First-principles data

According to r2SCAN+rVV10, an uncharged 180° domain wall in a CuInP2S6-type monolayer of CuScP2Se6 (started between two rows of mobile ions, two walls per 4 cells) (remark: not checked against measurements; the wall may be at a saddle, and functionals differ widely) has a wall energy (negative if stripes are preferred) of -10.50 meV/Å, a wall width (from the steepest gradient between rows) of 5.3 Å and a peak polar displacement between the walls as a share of the uniform layer's of 1.06.